Ca2La2Zn3 (space group R-3m) by r²SCAN -> states at the Fermi level 0.56 per eV per atom
Y2Ir4CuSi3 (yttrium iridium copper silicide) (space group #115) by r²SCAN -> states at the Fermi level 0.53 per eV per atom
Y3Co4Al4 (space group I-43m) by r²SCAN -> states at the Fermi level 0.71 per eV per atom
intermetallic BaPt2Ga4 (space group #71) by r²SCAN -> states at the Fermi level 0.33 per eV per atom
intermetallic CaLaRh2 (space group #225) by r²SCAN -> states at the Fermi level 0.46 per eV per atom
intermetallic Ho2Au (space group #62) by r²SCAN -> states at the Fermi level 0.83 per eV per atom
intermetallic Y2Zn16Al (space group #160) by r²SCAN -> states at the Fermi level 0.18 per eV per atom
intermetallic Mg5Pd4In (space group #123) by r²SCAN -> states at the Fermi level 0.36 per eV per atom